Computed values

Formula, Symmetry, Case, Theory, Remark, Top optical phonon [cm⁻¹]
InBr, Cmcm, -4.5% biaxial strain in the (010) plane, AM05, without LO-TO splitting, 84